{"formula": "the reaction Zr(CH3)Cp2Cl* + H* → ZrCp2Cl* + CH4* on Al-terminated D023-ZrAl3(110)", "xc": "rev-vdW-DF2", "transition-state Zr–C bond length for the bond being broken [Å]": 2.51, "length of the forming C-H bond in the transition state [Å]": 1.43, "magnitude of the imaginary vibrational wavenumber at the saddle point, slab kept rigid [1/cm]": 1019, "net adsorbate charge at the transition state from Bader analysis [e]": -0.55, "ZPE correction to the forward barrier [eV]": 0.04}